DFT results

Cu (Fm-3m), in biaxial tension in (111), equal strains in the plane, free along its normal; RPBE (remark: not checked against measurements; in r2SCAN an instability sets in before the peak); ideal biaxial strength (first maximum of the true stress) 12.6 GPa; biaxial engineering strain at peak stress 14 %